Computed values

With ωB97X-D3(BJ), we obtain for the product-complex minimum on the gas-phase potential energy surface for MoCl₅ + SiH(NH₂)₃ → MoHCl₄ + SiCl(NH₂)₃ (doublet; second reactant: a molecular model of a hydride on nitride; surface modeled: silicon nitride) a r(Mo–Cl) of the scissile bond of 4.13 Å, a Mayer bond order (MBO) of the Mo–Cl bond cleaved during the reaction of 0.00, a r(Si–H) of the scissile bond of 2.70 Å, a Mayer bond order (MBO) of the Si–H bond cleaved during the reaction of 0.00, a r(Mo–H) for the bond made in the reaction of 1.64 Å and a molybdenum-hydrogen bond order from Mayer analysis for the bond that the reaction forms of 0.90.

Calculations on the reactant complex of the gas-phase protolysis MoOCl4 + (CH3)2NNH2 → MoO(CH3N(CH3)NH)Cl3 + HCl (spin multiplicity 1) with ωB97X-D3(BJ) yield a r(Mo–Cl) of the scissile bond of 2.45 Å, a Mayer bond order (MBO) of the Mo–Cl bond cleaved during the reaction of 0.82, a r(H–N) of the scissile bond of 1.02 Å, a Mayer bond order (MBO) of the H–N bond cleaved during the reaction of 0.90, a r(Mo–N) for the bond made in the reaction of 2.16 Å and a molybdenum-nitrogen bond order from Mayer analysis for the bond that the reaction forms of 1.06.

Calculations on the reactant complex of the gas-phase ligand exchange MoO2Cl2 + AlI3 → MoO2ClI + AlClI2 (singlet) with ωB97X-D3(BJ) yield a r(Mo–Cl) of the scissile bond of 2.23 Å, a Mayer bond order (MBO) of the Mo–Cl bond cleaved during the reaction of 1.13, a r(Al–I) of the scissile bond of 2.53 Å, a Mayer bond order (MBO) of the Al–I bond cleaved during the reaction of 0.81, a r(Mo–I) for the bond made in the reaction of 3.13 Å and a molybdenum-iodine bond order from Mayer analysis for the bond that the reaction forms of 0.49.

With ωB97X-D3(BJ), we obtain for the vapor-phase exchange reaction of MoOCl₃ with SiH₃N(CH₃)₂ yielding MoO(N(CH₃)₂)Cl₂ + SiH₃Cl a d(Mo-Cl) for the reacting bond of reactant 1 of 2.24 Å, a Mayer bond order of the reacting Mo-Cl bond in the first reactant of 1.09, a Hirshfeld charge of Mo in the first reactant of 0.76 e, a r(Si-N) for the reacting bond of reactant 2 of 1.72 Å, a Mayer bond order of the reacting Si-N bond in the second reactant of 1.11 and a Hirshfeld charge on Si in the second reactant of 0.34 e.

With ωB97X-D3(BJ), we obtain for gaseous MoClBr (name: bromochloromolybdenum) a Mo–Cl distance of 2.264 Å, a Mo–Br distance of 2.405 Å and an angle Br-Mo-Cl of 131 °.

Calculations on the homogeneous gas reaction in which MoO₂Br₂ and AlCl₃ swap ligands to yield MoO₂BrCl and AlBrCl₂ with ωB97X-D3(BJ) yield a Mo-Cl distance (new bond, first product) of 2.24 Å, a MBO of the newly formed Mo–Cl bond in product 1 of 1.00, a Hirshfeld partial charge on the Mo atom of the first product of 0.86 e, a length of the newly formed Al–Br bond in the second product of 2.22 Å, a Mayer bond order of the new Al-Br bond in the second product of 1.27 and an Al Hirshfeld charge (product 2) of 0.51 e.

With ωB97X-D3(BJ), we obtain for the gas-phase ligand exchange Mo(CH2CHCH2)Cp(CO)2 + SiH2Cl2 → MoCpCl(CO)2 + SiH2ClCH2CHCH2 a Mo-Cl distance (new bond, first product) of 2.31 Å, a MBO of the newly formed Mo–Cl bond in product 1 of 0.99, a Hirshfeld partial charge on the Mo atom of the first product of 0.41 e, a length of the newly formed Si–C bond in the second product of 1.87 Å, a Mayer bond order of the new Si-C bond in the second product of 1.05 and a Si Hirshfeld charge (product 2) of 0.34 e.

With ωB97X-D3(BJ), we obtain for gaseous MoCl(CO)3 (name: tricarbonylchloromolybdenum) a Mo–Cl distance of 2.299 Å, a smallest molybdenum–carbon internuclear separation (central atom to ligand) of 1.929 Å, a longest center-to-ligand Mo–C distance of 1.986 Å, a smallest C–Mo–C bond angle of 81 °, a widest C–Mo–C angle of 90 ° and a smallest ∠(C–Mo–Cl) of 111 °.

Calculations on the reactant complex of the gas-phase reaction MoOCl4 + Si(NH2)(OSiH3)3 → MoO(NHSi(OSiH3)3)Cl3 + HCl (singlet; second reactant: a molecular model of an amino group on oxide; surface modeled: silicon oxynitride) with ωB97X-D3(BJ) yield a r(Mo–Cl) of the scissile bond of 2.29 Å, a Mayer bond order (MBO) of the Mo–Cl bond cleaved during the reaction of 1.09, a r(H–N) of the scissile bond of 1.02 Å, a Mayer bond order (MBO) of the H–N bond cleaved during the reaction of 0.91, a r(Mo–N) for the bond made in the reaction of 2.44 Å and a molybdenum-nitrogen bond order from Mayer analysis for the bond that the reaction forms of 0.36.

Calculations on the transition state for the protolysis reaction MoCl₄ + HN(CH₃)₂ → Mo(N(CH₃)₂)Cl₃ + HCl in the gas phase (on the triplet potential energy surface) with ωB97X-D3(BJ) yield a bond-breaking Mo···Cl distance of 2.77 Å, a Mo-Cl Mayer bond order (breaking bond) of 0.38, a bond-breaking H···N distance of 1.77 Å, a H-N Mayer bond order (breaking bond) of 0.08, a length of the forming Mo–N bond of 1.95 Å and a Mayer bond order (MBO) of the Mo–N bond being formed of 0.94.

With ωB97X-D3(BJ), we obtain for the reactant complex of the gas-phase reaction MoOCl4 + Si(OH)(OSiH3)3 → MoO(OH)Cl3 + SiCl(OSiH3)3 (singlet; second reactant: a molecular model of a lone silanol; surface modeled: silica) a r(Mo–Cl) of the scissile bond of 2.29 Å, a Mayer bond order (MBO) of the Mo–Cl bond cleaved during the reaction of 1.04, a r(Si–O) of the scissile bond of 1.67 Å, a Mayer bond order (MBO) of the Si–O bond cleaved during the reaction of 1.05, a r(Mo–O) for the bond made in the reaction of 2.40 Å and a molybdenum-oxygen bond order from Mayer analysis for the bond that the reaction forms of 0.21.

Calculations on gaseous MoClBr3⁺ (doublet, cation of: tribromochloromolybdenum) with ωB97X-D3(BJ) yield a Mo–Cl distance of 2.157 Å, a central atom–ligand distance d(Mo–Br) of 2.293 Å, a smallest Br–Mo–Br bond angle of 107 °, a widest Br–Mo–Br angle of 110 °, a smallest ∠(Br–Mo–Cl) of 107 ° and a ∠(Br–Mo–Cl)_max of 113 °.